Calculations on a (001) slab of orthorhombic ScHfAg in Pnma, orthorhombic (d_slab = 12.0 Å) with HSE06 hybrid DFT yield a theoretical Eg of 0.0 eV.

With DFT (PBEsol), we obtain for monoclinic MnPdTe4 in C2/m, monoclinic a cell volume per atom of 24 Å³/atom.

With DFT (PBEsol), we obtain for monoclinic ordered Ti2In0.5Ga0.5 in C2/m, monoclinic a bulk elastic modulus of 121 GPa.

Calculations on monoclinic cobalt pyrophosphate in C2/m, monoclinic with DFT (PBEsol) yield an E_form of -1.7 eV/atom.